We ran r²SCAN0 on AcF6Sc in R-3m (P = 8 GPa) and found that its calculated band gap is 10.31 eV.
When BiSc2Te in C2/m is calculated with r²SCAN+D3(BJ)-ATM, the calculated band gap is 0.00 eV.
When Ca2F2S in P-3m1 is calculated with HSE06, the calculated band gap is 4.78 eV.
We ran r²SCAN on ordered PbSe0.8Te0.2 in R-3m (-1% (0001) biaxial strain) and found that its calculated band gap is 0.59 eV.
When AgCN in P6mm is calculated with rVV10 (remark: doubtful: it relaxed to a cell whose proportions differ from the given one's by over 8%), the calculated band gap is 1.50 eV.
We ran DD-r²SCANH on C4CaN4PbS4 in C2 and found that its calculated band gap is 4.73 eV.
When Ag2F6RbRh in R-3 is calculated with HSE06, the calculated band gap is 3.63 eV.
We ran r²SCAN on TaZrTi2N4 in Pmm2 and found that its calculated band gap is 0.00 eV.
We ran HISS+SOC on BeCd4Te5 in R3m (+2% strain along the [0001] axis, no transverse cell relaxation) and found that its calculated band gap is 1.60 eV.
When Ge8LiMg3 in R-3m is calculated with AM05, the calculated band gap is 0.00 eV.
We ran HSE06 on ilmenite NiO3Ti (+3% uniaxial strain parallel to [1-100]) (remark: not the ground state) and found that its calculated band gap is 4.07 eV.
When BaBiS3 in Imma is calculated with HSE06, the calculated band gap is 0.00 eV.